[r²SCAN+rVV10//rev-vdW-DF2] the reaction H2O2* → OOH* + H* on Rh(111) precovered with 1.9 acac per nm², 1.57 nm² cell, acac: acetylacetonate (remark: the same calculation in rev-vdW-DF2 missed its lab check on clean surfaces' barriers; only an estimate, as no saddle converged; the slab's lower magnetic state isn't used; a reactant or product has no intact minimum; the clean surface's value is doubtful; the clean surface's cell may differ in width; further bonds break past the saddle): ΔETS relative to the clean surface (gas-phase reference for both) = -0.06 eV